Computed values

Crystal & Case & Theory & Remark & Reaction energy ΔE$_{r}$ (E$_{FS}$ − E$_{IS}$) [eV] \\
\hline
SiO$_{2}$ on biaxially strained Si$_{0.75}$Ge$_{0.25}$(110) (in-plane lattice constant of Si) & Si dangling bond (backed by three Si, a centre of the Pb family) near the interface, 0.7 Å into the Si0.75Ge0.25 from interface 2, total charge -1, reaction: Si-H + H in a bond of the channel → bare Si + H2 & r²SCAN & one path at one site in one model; the bonds that change differ from those named; the same calculation in HSE06 missed its lab check & -0.19 \\
Si dangling bond with two Si and one O back bonds near the Si(001)/HfO$_{2}$ interface & 0.4 Å into the Si from interface 1, the upper (001) face of Si against HfO2, total charge 0, reaction: Si-F + H2O → Si-OH + HF & HSE06 & one path at one site in one model; an end point may not be fully relaxed; not checked against measurements & 0.68 \\